Simulation summary

Sr₂RuFeO₆ (space group C2/m, no. 12), +1% axial strain along [100] at fixed cross-section by HSE (remark: doubtful: two programs disagree under PBEsol) → magnetic moment per atom 0.80 μ_B/atom
NpAu2Sn2 (space group I4/mmm) by HSE (remark: not the ground state) → magnetic moment per atom 0.86 μ_B/atom
NdAs₂O₄Cl (space group P4/mmm, no. 123) by sX-LDA → magnetic moment per atom 0.37 μ_B/atom
HfNb₃Co₈Ru₄ (space group Pm-3m, no. 221) by GGA-PBEsol → magnetic moment per atom 0.72 μ_B/atom
Fe₃Pt₁₂Al (space group P4/mmm, no. 123) by HSE → magnetic moment per atom 0.42 μ_B/atom
PbGd₂NiO₅ (space group Immm, no. 71) by r²SCAN → magnetic moment per atom 1.78 μ_B/atom
MnGa2BiO8 (space group Cmmm) by LDA → magnetic moment per atom 0.15 μ_B/atom
V₅Ge₃ (space group P6₃/mcm, no. 193) by GGA-PBEsol → magnetic moment per atom 0.11 μ_B/atom
Fe₂YO (space group Imma, no. 74), -1.5% axial strain along [010] at fixed cross-section by r²SCAN → magnetic moment per atom 0.05 μ_B/atom
Heusler FeCo₂Ge, (110) in-plane biaxial strain of -3% by r²SCAN → magnetic moment per atom 1.50 μ_B/atom; vs measured: unstrained FeCo2Ge (L2_1, Fm-3m): saturation moment per atom 1.43 μB
CdRhF₆ (space group R-3, no. 148) by vdW-DF-C09 → magnetic moment per atom 0.11 μ_B/atom
Mn₂Co₂₁B₆ (space group Fm-3m, no. 225) by GGA-PBEsol → magnetic moment per atom 0.85 μ_B/atom
cubic SrVO₃, sheared by +6.75% between the [110] and [001] axes by GGA-PBEsol (remark: doubtful: the k-mesh, or the interpolation on it, may be too coarse) → magnetic moment per atom 0.07 μ_B/atom
Mn₂Fe₄CoNi₅ (space group Pmm2, no. 25) by GGA-PBEsol → magnetic moment per atom 1.23 μ_B/atom
HfCr₂N (space group Cm, no. 8) by MS-B86bl (remark: doubtful) → magnetic moment per atom 0.53 μ_B/atom
CuS2O7 (space group P-1), at 9 GPa by r²SCAN (remark: doubtful) → magnetic moment per atom 0.10 μ_B/atom
Co₃Ru₂Cu₂ (space group C2/m, no. 12), at the lattice parameters of Co₃Ni₂Cu₂ by HSE03 → magnetic moment per atom 1.03 μ_B/atom
MnF₃ (space group Pm-3m, no. 221), (001)-layered antiferromagnetic order by OFR2 → magnetic moment per atom 0.00 μ_B/atom
MnAl₆Sn₂ (space group P-62m, no. 189) by HSE → magnetic moment per atom 0.19 μ_B/atom
ScMnPt2 (space group P4/mmm), -3.6% biaxial strain in the (001) plane, other dimensions held by TM → magnetic moment per atom 0.96 μ_B/atom
FePtSi (space group P63/mmc) by LDA → magnetic moment per atom 0.69 μ_B/atom
TiZrV₂Se₈ (space group P2/m, no. 10), at 1 GPa by r²SCAN+D3(BJ) → magnetic moment per atom 0.19 μ_B/atom
NbVCl₆ (space group Fm-3m, no. 225) by LDA+U → magnetic moment per atom 0.25 μ_B/atom
Cr₂GeN (space group P6₃/mmc, no. 194), at the lattice parameters of Ti₂GeN by GGA-PBEsol → magnetic moment per atom 0.41 μ_B/atom